| compound | space group | case | theory | result |
|---|---|---|---|---|
| magnesium scandium aluminum oxide (MgScAlO4) | R3m, #160 | +1.6% [11-20] uniaxial strain | rigid-ion Morse (force field) | strain energy 1.491 meV per atom; stress along the uniaxial loading direction (positive for tension) 2.719 GPa |
| TlI (thallium iodide) | Fm-3m, #225 | biaxial ε_∥ = -0.5%, (001) plane | DFT (PBE) | strain energy 0.256 meV per atom; mean biaxial stress (tension positive) -0.183 GPa |
| scandium indium gallium nitride (ScInGa2N4) | Pm, #6 | +1.5% [100] uniaxial strain | MACE-MPA-0 (machine-learned potential) | strain energy 1.652 meV per atom; stress along the uniaxial loading direction (positive for tension) 2.667 GPa |
| Ge1 Si2 Sn1 | Pmm2, #25 | biaxial ε_∥ = -2.4%, (001) plane | DFT (PBEsol) | strain energy 11.00 meV per atom; mean biaxial stress (tension positive) -3.028 GPa |